amorphous HfO₂ with 6.7×10¹⁴ OH/cm², reaction O-H* + Si3H8 → O-SiH(SiH3)2* + H2, 1.19 nm² cell, gas at 10 Pa | transition-state theory on ωB97M-V//r2SCAN+rVV10 (remark: r2SCAN+rVV10 missed its lab check on sticking probabilities; one patch of a glass that a learned potential made) | Arrhenius activation energy of the reaction from the adsorbed state (250 °C): 1.04 eV | log10 of the rate constant of the reaction from the adsorbed state in s⁻¹ (250 °C): 1.0 | log10 of the reverse rate constant in s⁻¹ (250 °C): -5.5 | log10 of the reaction probability per collision (250 °C): -8.6
clean (111) surface of copper, reaction HfCl4 → HfCl3* + Cl* at a full inhibitor layer of 1-hexene (bound by BuCHCH2 → C6H11* + ½ H2; 2.7 per nm²), less one molecule per cell,, 1.48 nm² cell, gas at 10 Pa | transition-state theory on rev-vdW-DF2//r2SCAN+rVV10 (remark: not checked against measurements; the inhibitors move aside, over an unknown barrier; with estimated vibrations) | Arrhenius activation energy of the reaction from the adsorbed state (250 °C): 0.24 eV | log10 of the rate constant of the reaction from the adsorbed state in s⁻¹ (250 °C): 10.8 | log10 of the reverse rate constant in s⁻¹ (250 °C): 12.3 | log10 of the forward rate per site in s⁻¹, ignoring the reverse reaction (250 °C): 4.1
bare Ru(0001), reaction Ru(acac)2(CO)2 → Ru(acac)2(CO)* + CO* (Ru(acac)2(CO)2 = bis(acetylacetonato)dicarbonylruthenium) at a full inhibitor layer of butanethiol (bound by BuSH → C4H9S* + ½ H2; 5.7 per nm²), less one molecule per cell,, 1.57 nm² cell, gas at 10 Pa | transition-state theory on optB88-vdW//r2SCAN+rVV10 (remark: not checked against measurements; a higher saddle may lie on the way; from a constrained structure, not a true saddle; the inhibitors move aside, over an unknown barrier; with estimated vibrations) | Arrhenius activation energy of the reaction from the adsorbed state (250 °C): 2.82 eV | log10 of the rate constant of the reaction from the adsorbed state in s⁻¹ (250 °C): -15.8 | log10 of the forward rate per site in s⁻¹, ignoring the reverse reaction (250 °C): -21.2
bare TiN(100), reaction [C4H9S]* + MoO2(acac)2 → acac* + [C4H9S]MoO2(acac) (MoO2(acac)2 = bis(acetylacetonato)dioxomolybdenum) at a full inhibitor layer of butanethiol (bound by BuSH → C4H9S* + ½ H2; 5.6 per nm²), less one molecule per cell,, 1.78 nm² cell, gas at 10 Pa | transition-state theory on optB88-vdW//r2SCAN+rVV10 (remark: not checked against measurements; a higher saddle may lie on the way; a structure isn't fully relaxed; from a constrained structure, not a true saddle; its electronic state is in doubt; the reference layer relaxed to a lower form; with estimated vibrations) | Arrhenius activation energy of the reaction from the adsorbed state (250 °C): 3.25 eV | log10 of the rate constant of the reaction from the adsorbed state in s⁻¹ (250 °C): -20.9